First-principles data

crystal; space group; case; functional; low-frequency dielectric constant
Cu3InO6Y2; No. 12; at a pressure of 4 GPa; GGA-PBEsol; 10.4
Al2GaN4Y; No. 25; uniaxial strain ∥ [010]: +3.6%, transverse dimensions constant; r2SCAN meta-GGA; 11.2